crystal  system  method  remark  result
oxygen vacancy near the interface between Al2O3 and As-terminated In0.5Ga0.5As(001)  1.8 Å into the amorphous Al2O3 from interface 1, the upper As-terminated (001) face of In0.5Ga0.5As against Al2O3, total charge 0, reaction: the O vacancy + H2 → 2 H on its cations  r2SCAN+rVV10  one path at one site in one model; not checked against measurements  energy of the initial state relative to the neutral site alone and H2 in the gas 0.56 eV; energy of the transition state relative to the neutral site alone and H2 in the gas 0.69 eV; energy of the final state relative to the neutral site alone and H2 in the gas -1.18 eV
O vacancy near the interface of amorphous SiO2 on rutile SnO2(101)  1.9 Å into the rutile SnO2 from interface 1, total charge 0, reaction: the O vacancy + H2 → 2 H on its cations  RPBE  one path at one site in one model; the H2 is bound to the site; not checked against measurements  energy of the initial state relative to the neutral site alone and H2 in the gas 1.66 eV; energy of the transition state relative to the neutral site alone and H2 in the gas 1.89 eV; energy of the final state relative to the neutral site alone and H2 in the gas 0.65 eV
near-interface O vacancy in HfO2/Si(001)  1.1 Å into the amorphous HfO2 from interface 1, the upper (001) face of Si against HfO2, total charge 0, reaction: the O vacancy + H2 → 2 H on its cations  HSE06  one path at one site in one model; the bonds that change differ from those named; an end point may not be fully relaxed; the reactants have a lower arrangement; not checked against measurements  energy of the initial state relative to the neutral site alone and H2 in the gas 0.45 eV